Computed values

compound & symmetry & system & functional & result \\
\hline
LaRuCoAs$_2$ & I-4m2, #119 & - & HSE & second-order elastic constant C$_{33}$ 130.6 GPa; second-order elastic constant C$_{44}$ 56.94 GPa; ν (Hill average) 0.272; aggregate compressional wave velocity V$_P$ 4.990 km/s; shear sound speed (polycrystalline) 2.794 km/s; Debye temperature from elastic constants 353.3 K \\
SnSi$_2$Ge$_3$ & Cm, #8 & -1% biaxial strain in the (001) plane & PET-OMAD-S (machine-learned potential) & energy difference ΔE with respect to the unstrained lattice 1.655 meV atom⁻¹; mean in-plane stress (negative in compression) -1.157 GPa \\